intermetallic TiW (010) surface [Cmmm], 9.1 Å thick film
functional: optB88-vdW
remark: doubtful: it includes the strain energy of another functional's geometry
surface energy per unit area: 2.56 J/m²